Calculated properties

[DFT-PBEsol] BeZnCd4S6 (Cm, monoclinic): polycrystalline longitudinal elastic wave velocity vl = 4.688 km/s, aggregate shear-wave velocity VS = 2.295 km/s, elastic Debye temperature θD = 275.7 K
[PET-OMat-S (machine-learned potential)] NiAgIn (F-43m, cubic): polycrystalline longitudinal elastic wave velocity vl = 3.571 km/s, aggregate shear-wave velocity VS = 1.450 km/s, elastic Debye temperature θD = 183.5 K
[DFT-PBEsol] CaPdAu (Imma, orthorhombic): polycrystalline longitudinal elastic wave velocity vl = 4.083 km/s, aggregate shear-wave velocity VS = 2.104 km/s, elastic Debye temperature θD = 261.1 K
[DFT-PBEsol] KTlCu2BrCl3 (P1, triclinic): polycrystalline longitudinal elastic wave velocity vl = 2.091 km/s, aggregate shear-wave velocity VS = 1.044 km/s, elastic Debye temperature θD = 116.5 K
[DFT-PBEsol] Ca2HfZr3Ir4 (C222, orthorhombic): polycrystalline longitudinal elastic wave velocity vl = 4.190 km/s, aggregate shear-wave velocity VS = 1.851 km/s, elastic Debye temperature θD = 222.6 K
[DFT-r2SCAN] MgBeGe2As3P (P1, triclinic): polycrystalline longitudinal elastic wave velocity vl = 5.465 km/s, aggregate shear-wave velocity VS = 3.144 km/s, elastic Debye temperature θD = 373.6 K
[DFT-PBEsol] Sc2GeTe (R-3m, rhombohedral): polycrystalline longitudinal elastic wave velocity vl = 4.916 km/s, aggregate shear-wave velocity VS = 2.794 km/s, elastic Debye temperature θD = 327.9 K
[DFT-PBEsol] KSr2Ca3 (P4/mmm, tetragonal): polycrystalline longitudinal elastic wave velocity vl = 3.226 km/s, aggregate shear-wave velocity VS = 1.796 km/s, elastic Debye temperature θD = 163.7 K
[DFT-PBEsol] Lu2ScF9 (R-3, rhombohedral): polycrystalline longitudinal elastic wave velocity vl = 5.097 km/s, aggregate shear-wave velocity VS = 2.736 km/s, elastic Debye temperature θD = 385.6 K
[DFT-PBEsol] Ta4Ni5Ir3 (C2/m, monoclinic): polycrystalline longitudinal elastic wave velocity vl = 5.008 km/s, aggregate shear-wave velocity VS = 2.586 km/s, elastic Debye temperature θD = 360.5 K
[DFT-PBEsol] MgFeO4 (Pnc2): polycrystalline longitudinal elastic wave velocity vl = 6.636 km/s, aggregate shear-wave velocity VS = 3.242 km/s, elastic Debye temperature θD = 506.4 K
[DFT-r2SCAN] InGa3Al2P6 (Pmm2, orthorhombic): polycrystalline longitudinal elastic wave velocity vl = 6.460 km/s, aggregate shear-wave velocity VS = 3.732 km/s, elastic Debye temperature θD = 445.8 K
[DFT (LDA)] La3ScS (Pm-3m, cubic): polycrystalline longitudinal elastic wave velocity vl = 4.204 km/s, aggregate shear-wave velocity VS = 2.287 km/s, elastic Debye temperature θD = 239.1 K
[PET-OMAD-S (machine-learned potential)] B2 RhY (Pm-3m, cubic): polycrystalline longitudinal elastic wave velocity vl = 4.295 km/s, aggregate shear-wave velocity VS = 1.948 km/s, elastic Debye temperature θD = 243.8 K
[DFT-PBEsol] InGaTeS5 (P1, triclinic) (remark: doubtful: it relaxed to a cell whose proportions differ from the given one's by over 8%): polycrystalline longitudinal elastic wave velocity vl = 2.713 km/s, aggregate shear-wave velocity VS = 1.565 km/s, elastic Debye temperature θD = 174.2 K
[DFT-PBEsol] CsVSe2 (C2/c, monoclinic): polycrystalline longitudinal elastic wave velocity vl = 2.531 km/s, aggregate shear-wave velocity VS = 1.344 km/s, elastic Debye temperature θD = 141.2 K
[DFT-HSE06] Sc8In2AlGa (Imm2): polycrystalline longitudinal elastic wave velocity vl = 5.534 km/s, aggregate shear-wave velocity VS = 3.187 km/s, elastic Debye temperature θD = 375.7 K
[SevenNet-l3i5 (machine-learned potential)] TaAlCu4 (F-43m): polycrystalline longitudinal elastic wave velocity vl = 4.583 km/s, aggregate shear-wave velocity VS = 2.078 km/s, elastic Debye temperature θD = 294.4 K
[DFT-PBEsol] Mg6NbV2Pb3 (C2/m, monoclinic): polycrystalline longitudinal elastic wave velocity vl = 4.126 km/s, aggregate shear-wave velocity VS = 2.361 km/s, elastic Debye temperature θD = 287.8 K
[DFT-PBEsol] LaPtGa2Al (Imm2): polycrystalline longitudinal elastic wave velocity vl = 4.332 km/s, aggregate shear-wave velocity VS = 2.286 km/s, elastic Debye temperature θD = 282.1 K
[DFT-PBEsol] NiAl5 (C2/m, monoclinic): polycrystalline longitudinal elastic wave velocity vl = 6.759 km/s, aggregate shear-wave velocity VS = 3.511 km/s, elastic Debye temperature θD = 478.8 K
[DFT-PBEsol] Ba2Sc2Ag2Te5Se (Amm2): polycrystalline longitudinal elastic wave velocity vl = 3.498 km/s, aggregate shear-wave velocity VS = 1.964 km/s, elastic Debye temperature θD = 213.4 K
[PET-MAD-S 1.6 (machine-learned potential)] W2ZnS4 (Fd-3m): polycrystalline longitudinal elastic wave velocity vl = 4.767 km/s, aggregate shear-wave velocity VS = 2.013 km/s, elastic Debye temperature θD = 259.6 K
[HSE12] Ti3GaB (Pm-3m, cubic): polycrystalline longitudinal elastic wave velocity vl = 7.873 km/s, aggregate shear-wave velocity VS = 4.895 km/s, elastic Debye temperature θD = 652.6 K
[DFT-PBEsol] Sc6Sn2SiTe3 (C2/m) (remark: doubtful: it relaxed to a cell whose proportions differ from the given one's by over 8%): polycrystalline longitudinal elastic wave velocity vl = 4.583 km/s, aggregate shear-wave velocity VS = 2.498 km/s, elastic Debye temperature θD = 288.2 K
[DFT-PBEsol] CsKMg2SbAs (Imm2, orthorhombic): polycrystalline longitudinal elastic wave velocity vl = 3.161 km/s, aggregate shear-wave velocity VS = 1.867 km/s, elastic Debye temperature θD = 194.9 K
[DFT-PBEsol] YLuTa2O8 (C2, monoclinic): polycrystalline longitudinal elastic wave velocity vl = 5.558 km/s, aggregate shear-wave velocity VS = 2.971 km/s, elastic Debye temperature θD = 432.9 K
[PET-OMAD-S+D3(BJ) (machine-learned potential)] NaMgBi (F-43m, cubic): polycrystalline longitudinal elastic wave velocity vl = 3.245 km/s, aggregate shear-wave velocity VS = 1.840 km/s, elastic Debye temperature θD = 201.3 K
[DFT-PBEsol] Mg6SO3Se2 (P1, triclinic): polycrystalline longitudinal elastic wave velocity vl = 5.179 km/s, aggregate shear-wave velocity VS = 2.320 km/s, elastic Debye temperature θD = 301.9 K
[DFT-PBEsol] Cd2Mg3ZnTe6 (P1, triclinic): polycrystalline longitudinal elastic wave velocity vl = 3.484 km/s, aggregate shear-wave velocity VS = 1.697 km/s, elastic Debye temperature θD = 177.6 K
[DFT-PBEsol] Co3Cd2B2 (Cmmm): polycrystalline longitudinal elastic wave velocity vl = 5.322 km/s, aggregate shear-wave velocity VS = 2.799 km/s, elastic Debye temperature θD = 415.4 K
[DFT-PBEsol] Sc3Ru2Pt (Cmmm, orthorhombic): polycrystalline longitudinal elastic wave velocity vl = 5.290 km/s, aggregate shear-wave velocity VS = 2.791 km/s, elastic Debye temperature θD = 367.0 K